Computed values

With r2SCAN+rVV10, we obtain for perovskite SrTiO3 with 1 Bi and 1 Na both substituting for Sr per 8 formula units (minimum-energy configuration among those sampled, fully optimized, P1 symmetry, a ≤ b ≤ c in pseudocubic notation) (remark: not checked against measurements; functionals give different space groups; omits the quantum motion that keeps real SrTiO3 non-polar; includes local shifts around the defects) an average polar shift of Ti in the a direction of 0.057 Å, a b component of the average Ti polar displacement of 0.008 Å and a mean polar off-centring of titanium along the c axis of 0.115 Å. With PBEsol, we obtain for a Ruddlesden-Popper Sr5Ti4O13 supercell (2 f.u.) in which Ba replaces 2 of the Sr atoms (lowest arrangement found, stress-free, space group Cc, the ideal Ruddlesden-Popper cell's axes a ≤ b) (remark: not checked against measurements; functionals disagree on whether it's polar; includes local shifts around the defects) an average polar shift of Ti in the a direction of 0.035 Å, a b component of the average Ti polar displacement of 0.035 Å and a mean polar off-centring of titanium along the c axis of 0.005 Å.